First-principles data

[r2SCAN] VNiB3 (#63) (remark: the magnetic order is undecided): magnetization M = 0.00 Bohr magnetons per atom
[r2SCAN] Al2TiN4H2 (#166): ρ = 3.06 g/cm3, cohesion energy = 5.16 eV/atom
[r2SCAN+rVV10] NiGaF7 (#14): formation energy = -2.18 eV/atom
[r2SCAN+rVV10] LiGdHg7Cd7Te8Se8 (#6): calculated band gap = 0.53 eV
[r2SCAN] RhCu7Al6 (P3m1): formation energy = -0.34 eV/atom
[r2SCAN] Al7O10 (#12): ρ = 3.30 g/cm3, energy relative to competing phases = 46 meV atom⁻¹, cohesion energy = 6.35 eV/atom
[r2SCAN] LaGd (#194), (10-10) surface plane: E_vac − E_F = 3.13 eV
[r2SCAN] Ni5Pd7 (#12): cell volume per atom = 13.4 Å³ per atom